DFT results

Q: What does PBE0-D3(BJ) give for the gas-phase reaction WOCl4(NH3) → WOCl4 + NH3?
A: The W-N distance to the leaving ligand in the reactant is 2.413 Å, the total Wiberg-Mayer bond order to the leaving ligand is 0.27, the relaxed force constant of the bond that breaks is 84 N/m, the Bader charge on the leaving ligand in the reactant is 0.09 e and the electronic dissociation energy to unrelaxed fragments is 119 kJ/mol.

Q: What does PBE0-D3(BJ) give for the gas-phase reaction W(CO)5(py) → W(CO)5 + pyridine (py: pyridine)?
A: The W-N distance to the leaving ligand in the reactant is 2.276 Å, the total Wiberg-Mayer bond order to the leaving ligand is 0.34, the relaxed force constant of the bond that breaks is 130 N/m, the Bader charge on the leaving ligand in the reactant is 0.06 e and the electronic dissociation energy to unrelaxed fragments is 171 kJ/mol.

Q: What does PBE0-D3(BJ) give for the gas-phase reaction WOF4(NCMe) → WOF4 + MeCN (NCMe: acetonitrile)?
A: The W-N distance to the leaving ligand in the reactant is 2.426 Å, the total Wiberg-Mayer bond order to the leaving ligand is 0.20, the relaxed force constant of the bond that breaks is 61 N/m, the Bader charge on the leaving ligand in the reactant is 0.07 e and the electronic dissociation energy to unrelaxed fragments is 90 kJ/mol.

Q: What does PBE0-D3(BJ) give for the gas-phase reaction W(CO)5(NCMe) → W(CO)5 + MeCN (NCMe: acetonitrile)?
A: The W-N distance to the leaving ligand in the reactant is 2.155 Å, the total Wiberg-Mayer bond order to the leaving ligand is 0.42, the relaxed force constant of the bond that breaks is 150 N/m, the Bader charge on the leaving ligand in the reactant is -0.04 e and the electronic dissociation energy to unrelaxed fragments is 160 kJ/mol.

Q: What does PBE0-D3(BJ) give for the gas-phase reaction WCp(CO)2(NO) → WCp(CO)2 + NO?
A: The W-N distance to the leaving ligand in the reactant is 1.808 Å, the total Wiberg-Mayer bond order to the leaving ligand is 1.54, the relaxed force constant of the bond that breaks is 588 N/m, the Bader charge on the leaving ligand in the reactant is -0.56 e and the electronic dissociation energy to unrelaxed fragments is 450 kJ/mol.

Q: What does PBE0-D3(BJ) give for the gas-phase reaction WOCl4(py) → WOCl4 + pyridine (py: pyridine)?
A: The W-N distance to the leaving ligand in the reactant is 2.463 Å, the total Wiberg-Mayer bond order to the leaving ligand is 0.24, the relaxed force constant of the bond that breaks is 71 N/m, the Bader charge on the leaving ligand in the reactant is 0.08 e and the electronic dissociation energy to unrelaxed fragments is 125 kJ/mol.

Task: estimate the PBE0-D3(BJ) result for the gas-phase reaction WO2(NEt2)2 → WO2(NEt2) + NEt2.
Answer: W-N distance to the leaving ligand in the reactant 1.934 Å, total Wiberg-Mayer bond order to the leaving ligand 0.95, relaxed force constant of the bond that breaks 412 N/m, Bader charge on the leaving ligand in the reactant -0.41 e and electronic dissociation energy to unrelaxed fragments 406 kJ/mol

Q: What does PBE0-D3(BJ) give for the gas-phase reaction WOF4(py) → WOF4 + pyridine (py: pyridine)?
A: The W-N distance to the leaving ligand in the reactant is 2.401 Å, the total Wiberg-Mayer bond order to the leaving ligand is 0.24, the relaxed force constant of the bond that breaks is 91 N/m, the Bader charge on the leaving ligand in the reactant is 0.12 e and the electronic dissociation energy to unrelaxed fragments is 134 kJ/mol.

Q: What does PBE0-D3(BJ) give for the gas-phase reaction WCl5(NH2) → WCl5 + NH2?
A: The W-N distance to the leaving ligand in the reactant is 1.937 Å, the total Wiberg-Mayer bond order to the leaving ligand is 1.14, the relaxed force constant of the bond that breaks is 397 N/m, the Bader charge on the leaving ligand in the reactant is -0.29 e and the electronic dissociation energy to unrelaxed fragments is 332 kJ/mol.